compound, space group, system, method, remark, "ΔP_min, lowest principal value of the transition-state elastic dipole tensor less the orientational average of the ground-state one (P > 0 for expansion) [eV]", intermediate principal value of the saddle-point elastic dipole tensor relative to the orientation-averaged ground state (positive = expansive) [eV], "maximum eigenvalue of the elastic dipole difference P_saddle − ⟨P_gs⟩, with ⟨ ⟩ the average over orientations (positive = expansive) [eV]"
α-quartz GeO2, P3121, "Ag migration by the interstitial mechanism, path: the lowest for long-range travel along one line, charge +1", DFT (PBEsol), not checked against measurements, -3.0, 0.4, 4.2
cubic yttrium(III) oxide, -, "interstitial vanadium diffusion, path: the lowest for long-range travel, charge +2", DFT (PBEsol), the supercell may bias an open shell's anisotropy; not checked against measurements, -4.5, 5.9, 9.8
MgO, Fm-3m, "C migration by the vacancy mechanism, path: the lowest for long-range travel, on O's site, paired with a vacancy of O, charge -2", DFT (PBEsol), a rival form or path lies close; not checked against measurements, -0.3, 3.7, 22.7
calcium fluoride, "Fm-3m, no. 225", "N_i diffusion, path: the lowest for long-range travel, charge +1", r2SCAN meta-GGA, the supercell may bias an open shell's anisotropy; not checked against measurements, -3.2, 1.0, 1.0
rutile stannic oxide, -, "He_i diffusion, path: the lowest for long-range travel along one line, charge 0", r2SCAN meta-GGA, not checked against measurements, 0.2, 0.9, 0.9
zircon (ZrSiO4), -, "Mn_i diffusion, path: the lowest for long-range travel along one line, charge +3", DFT (PBEsol), the supercell may bias an open shell's anisotropy; not checked against measurements, -2.3, 0.9, 3.0